Calculated properties

Q: What does rev-vdW-DF2 give for the reaction Al(acac)I* → Al(acac)* + I* on Al-terminated NiAl(100) (acac: acetylacetonate) (remark: close to its periodic image, so may depend on the cell's size)?
A: The Al-I distance in the transition state (breaking bond) is 3.29 Å, the magnitude of the transition state's imaginary frequency (rigid slab) is 22 cm-1, the net Bader charge on the adsorbate in the transition state is -2.30 e and the zero-point correction to the forward barrier is 0.02 eV.

Q: What does LAK on r2SCAN geometries give for In2O3 (Ia-3) with I on 2.08% of the O sites (9.5×10²⁰ cm⁻³) (periodic array of neutral dopants, at the undoped r2SCAN lattice, no spin-orbit coupling) (remark: not checked against measurements)?
A: The shift on doping of the lowest level into which the valence band edge splits is -0.161 eV, the spectral weight of the lowest level into which the valence band edge splits is 26 %, the shift on doping of the second-lowest level into which the valence band edge splits is -0.059 eV, the spectral weight of the second-lowest level into which the valence band edge splits is 11 %, the shift on doping of the third-lowest level into which the valence band edge splits is -0.009 eV and the spectral weight of the third-lowest level into which the valence band edge splits is 51 %.

Q: What does r2SCAN ΔSCF give for an In atom (neighbours O at 2.08, 2.25, 2.26, 2.27 and 2.29 Å; H at 1.97 Å; nearest metal Zn at 2.91 Å; 1.97 Å from the defect) at an O vacancy holding one H (charge -1; as H on metal; the missing O was bonded to 3 In and 1 Zn; nearest metals In at 2.0 Å, In at 2.1 Å, Zn at 2.4 Å, Zn at 3.2 Å and Zn at 3.2 Å) in a-In–Ga–Zn–O with cation ratio In:Ga:Zn = 2:1:3 (remark: not checked against measurements; a learned potential made the glass; it may ionize in a larger cell; metals trap two of the electrons, and in HSE06 such forms are almost never as stable as charge +1; includes a lasting rearrangement of the glass; without the cell's charged background, about 0.2 eV higher per unit of positive charge)?
A: The core-level In 3d binding-energy shift (relative to its element's mean in the defect-free film) is -0.02 eV.

Task: estimate the DFT-r2SCAN result for Re on Ti's site in amorphous Ti42Si8N50 (mean over sites) (remark: not checked against measurements; a learned potential made the glass; sites were chosen for an easy hop of the host's atom).
Answer: binding energy to a neighbouring Ti vacancy (positive if they attract) 0.30 eV

Q: What does r2SCAN+rVV10 give for the reaction Pt(MeCp)Me3 → Pt(MeCp)Me2* + Me* (dissociative adsorption) on clean (0001) surface of Co (0.84 nm² surface cell)?
A: The zero-point correction to the activation barrier (from the adsorbed state) is -0.08 eV, the zero-point correction to the transition-state energy (relative to the separated reactants) is -0.11 eV, the zero-point correction to the adsorption energy before reaction is -0.02 eV and the zero-point correction to the reaction energy (from the separated reactants to the product) is -0.08 eV.

Task: estimate the B3LYP-D4/C-PCM result for the first transition state in the aqueous cleavage of the Si-O bond of Si(OH)3-OH by water (helped by H2SO4) (3 further explicit waters, etchant at 1 mol/L, its parts already together, associative path; at this point: Si-O forms and H transfer).
Answer: Si-O distance (bond to the leaving group) 1.747 Å, magnitude of the imaginary frequency 161 cm-1, Si-O distance (forming bond) 2.295 Å and angle between the forming bond and the bond to the leaving group 178 degrees

Q: What does r2SCAN+rVV10 on rev-vdW-DF2 geometries give for an ordered monolayer of the thiol C10H5F17S (R-SH → RS* + ½ H2, R = 1H,1H,2H,2H-perfluorodecyl) on adsorbate-free Cu(110) surface (remark: this kind of calculation missed its lab check; without the metal adatoms that real thiolates bind)?
A: The packing density with the lowest energy per molecule (out of 2.79, 3.19 and 3.72) is 2.79 molecules/nm².

Task: estimate the DFT-r2SCAN result for an O atom (bonded to 3 In and 1 Zn; 3.35 Å from the defect) at an O vacancy (charge 0; the missing O was bonded to 1 In and 2 Ga; nearest metals Ga at 1.5 Å, In at 1.9 Å, Ga at 2.2 Å, Ga at 3.4 Å and Ga at 3.5 Å) in a-In–Ga–Zn–O with cation ratio In:Ga:Zn = 3:2:1 (remark: such values missed their lab check; a learned potential made the glass).
Answer: quadrupole coupling C_Q of ¹⁷O -2.20 MHz and field-gradient asymmetry η 0.31

Q: What does HSE06 on r2SCAN geometries give for a Zn atom (neighbours O at 1.93, 2.04, 2.04 and 2.13 Å; nearest metal In at 2.97 Å; 3.3 Å from the defect) at an O vacancy holding one H (charge 0; as H on metal; the missing O was bonded to 1 In and 2 Ga; nearest metals Ga at 1.8 Å, Ga at 2.0 Å, In at 2.4 Å, Zn at 3.3 Å and In at 3.6 Å) in a-In–Ga–Zn–O with cation ratio In:Ga:Zn = 1:3:2 (remark: a learned potential made the glass; this form is never the stable one in HSE06)?
A: The net s spin on the atom (in its PAW sphere) is 0.006 electrons, the net p spin on the atom (in its PAW sphere) is 0.003 electrons and the net d spin on the atom (in its PAW sphere) is 0.003 electrons.

Task: estimate the DFT-r2SCAN result for O trapped at a vacancy of N in V2N [P-31m] (the lowest of the inequivalent N sites, O next to 6 V).
Answer: shortest O-V distance 2.00 Å and distance of O from the nearest ideal N site (a vacated one) 0.00 Å

Task: estimate the CCSD(T)//PBE0-D3(BJ) result for the gas-phase reaction Fe(C6H6)(cod) → Fe(C6H6) + cod (cod: 1,5-cyclooctadiene) (remark: not checked against measurements; the program warned about an electronic state).
Answer: bond dissociation enthalpy at 298 K 274.2 kJ/mol

Q: What does harmonic transition-state theory on RPBE//rev-vdW-DF2 give for SiIOH* dissociating to OH* + SiI* on Mo/Si-terminated tetragonal MoSi2 (110)?
A: The log10 of the forward rate constant in s⁻¹ (200 °C) is -0.3, the log10 of the forward rate constant in s⁻¹ (300 °C) is 1.9, the log10 of the forward rate constant in s⁻¹ (400 °C) is 3.5 and the log10 of the backward rate constant in s⁻¹ (300 °C, per site at unit coverages) is 5.9.

Task: estimate the HSE06 on r2SCAN geometries result for an O atom (bonded to 2 In and 2 Zn; 2.97 Å from the defect) at an O vacancy with one H 4.0 Å away (charge +1; as H on metal; the missing O was bonded to 1 In and 2 Zn; the metals nearest to the vacant site are Zn at 1.8 Å, In at 2.2 Å, Zn at 2.3 Å, In at 2.8 Å and Ga at 3.1 Å) in amorphous InGaZnO4 (cooled at 270 K/ps) (remark: such values missed their lab check; a learned potential made the glass; includes a lasting rearrangement of the glass).
Answer: quadrupole coupling C_Q of ¹⁷O 1.97 MHz

Task: estimate the r2SCAN+rVV10 result for a freestanding (100)-oriented HfO2 thin film 6 cation layers thick, cut from the ferroelectric orthorhombic Pca2_1 phase (2 In_Hf (top cation layer) + 1 V_O per 1×2 cell, cell area 51 Å², clean slab, polar axis ∥ [001]) (remark: this method missed its lab check; the doped film is only metastable; the doped film is only metastable with the dopants in the middle; includes a rearrangement of a face with the dopants in the middle).
Answer: segregation energy from the film's middle (negative if favorable) -0.715 eV per In

Task: estimate the rev-vdW-DF2//r2SCAN+rVV10 result for the etch step (*Si)(*SiH)2Si• + CH3F(g) → (*Si)(*SiH)2SiF + CH3(g) (the dangling bond taking F from CH3F) on Si(110), with one H on each top Si atom (1.25 nm² cell) (remark: r2SCAN+rVV10 missed its lab check on barriers; semilocal DFT tends to lower or remove radicals' barriers).
Answer: activation barrier (from the adsorbed state) 0.63 eV, transition-state energy (relative to the separated reactants) 0.46 eV, reverse barrier (from the adsorbed products) 1.36 eV and overall barrier (largest rise from any state to a later one, desorption included) 0.63 eV

Q: What does DFT-HSE06 give for Ta_Ga in wurtzite GaN [No. 186] (charge +1, spin 1/2, about Cs symmetry, nucleus: Ga with 4 N at 1.93 to 1.97 Å, 3.19 Å from the atom with the most spin)?
A: The quadrupole coupling eQVzz/h of ⁶⁹Ga is 11.8 MHz, the field-gradient asymmetry η is 0.88, the net spin on the atom (in its Voronoi cell) is 0.013 electrons, the net s spin on the atom (in its PAW sphere) is 0.009 electrons, the net p spin on the atom (in its PAW sphere) is 0.006 electrons and the net d spin on the atom (in its PAW sphere) is 0.002 electrons.